Calculated properties

When the (110) surface of Ti2HgSn (Pmmm) (7.3 Å film) is calculated with DFT-PBEsol, the average distance from each atom to its closest neighbor is 2.845 Å, the slab thickness between the outermost nuclei is 5.482 Å and the closest atom–atom distance is 2.788 Å. We ran DFT-PBEsol on Ti$_{2}$InC MAX phase(11-20) (6.2 Å film) and found that its average distance from each atom to its closest neighbor is 2.248 Å, its slab thickness between the outermost nuclei is 4.530 Å and its closest atom–atom distance is 1.978 Å. We ran PBE+D3(BJ) on a free-standing 2D crystal of WTiMo2Te8 (Pm) (1 monolayer) and found that its average distance from each atom to its closest neighbor is 2.735 Å, its thickness d from the bottommost to the topmost atom is 10.70 Å, its a-axis lattice constant is 3.424 Å and its b lattice parameter is 6.404 Å. When CaBeZnGe$_{2}$(100) (P4/nmm) (6.1 Å film) is calculated with DFT (LDA), the average distance from each atom to its closest neighbor is 2.480 Å, the slab thickness between the outermost nuclei is 4.479 Å and the closest atom–atom distance is 2.270 Å. We ran DFT-PBEsol on the (100) surface of rutile SnO2 (P42/mnm) (11.9 Å film) and found that its average distance from each atom to its closest neighbor is 2.039 Å, its slab thickness between the outermost nuclei is 11.66 Å and its closest atom–atom distance is 2.005 Å. We ran DFT (LDA) on the (100) surface of GaAlP2 (P-4m2) (5.8 Å film) and found that its average distance from each atom to its closest neighbor is 2.322 Å, its slab thickness between the outermost nuclei is 4.233 Å and its closest atom–atom distance is 2.303 Å. When a sheet of CdHgBr4 (C2/m) (2 layers) is calculated with PBE+D3(BJ), the average distance from each atom to its closest neighbor is 2.810 Å, the thickness d from the bottommost to the topmost atom is 9.536 Å and the average layer spacing d$_{avg}$ is 6.326 Å. When a (111) thin film of NbCd$_{3}$ (about 12 Å thick, with Ag for the outermost Cd) is calculated with DFT-PBEsol, the average distance from each atom to its closest neighbor is 2.902 Å, the thickness d from the bottommost to the topmost atom is 9.549 Å and the distance from a substituted site to the nearest host atom in the film is 2.870 Å. We ran DFT (LDA) on Mg$_{2}$SSe(11-20) (R3m) (6.1 Å film) and found that its average distance from each atom to its closest neighbor is 2.402 Å, its slab thickness between the outermost nuclei is 4.435 Å and its closest atom–atom distance is 2.344 Å. We ran DFT-PBEsol on the (100) surface of YAgTe2 (P-421m) (6.9 Å film) and found that its average distance from each atom to its closest neighbor is 2.799 Å, its slab thickness between the outermost nuclei is 6.801 Å and its closest atom–atom distance is 2.702 Å. We ran DFT-PBEsol on h-BN-type magnesium oxide(11-20) (10.5 Å film) and found that its average distance from each atom to its closest neighbor is 1.994 Å, its slab thickness between the outermost nuclei is 8.739 Å and its closest atom–atom distance is 1.971 Å. When FeNiB(010) (Ima2) (5.0 Å film) is calculated with DFT-PBEsol, the average distance from each atom to its closest neighbor is 2.005 Å, the slab thickness between the outermost nuclei is 4.058 Å and the closest atom–atom distance is 1.957 Å.